Simulation summary

Calculations on copper substituting for zirconium in baddeleyite (zirconium oxide) with r2SCAN with HSE06 band edges (remark: less sure for a partly filled d or f shell; the host's gap may be too narrow; this method missed its lab check) yield a trap level E_t − E_v (-2/-3) of 3.97 eV and a trap depth E_c − E_t (-2/-3) of 1.23 eV. Calculations on Hf_W point defect in suspended monolayer 2H-WSe2 with dielectric-dependent range-separated hybrid r2SCAN (remark: such values missed their lab check) yield a trap level E_t − E_v (+1/0) of 0.19 eV, a donor ionization energy (+1/0) of 2.38 eV, an absolute (+1/0) transition level (vacuum level = 0) of -5.57 eV, an acceptor ionization energy (0/-1) of 1.00 eV, a trap depth E_c − E_t (0/-1) of 1.58 eV and an absolute (0/-1) transition level (vacuum level = 0) of -4.77 eV. With HSE, we obtain for the aluminum interstitial in 2H-molybdenum diselenide in P63/mmc, hexagonal (remark: a lower state may be missing; this method missed its lab check) a trap level E_t − E_v (+2/+1) of 0.38 eV and a trap depth E_c − E_t (+2/+1) of 1.04 eV. Calculations on a vacancy of S in free-standing monolayer PdS2 (pentagonal) with rev-vdW-DF2 (remark: such values missed their lab check) yield a trap level E_t − E_v (+1/0) of -0.36 eV, a donor ionization energy (+1/0) of 1.66 eV, an absolute (+1/0) transition level (vacuum level = 0) of -6.14 eV, an acceptor ionization energy (0/-1) of 1.45 eV, a trap depth E_c − E_t (0/-1) of -0.15 eV and an absolute (0/-1) transition level (vacuum level = 0) of -4.33 eV.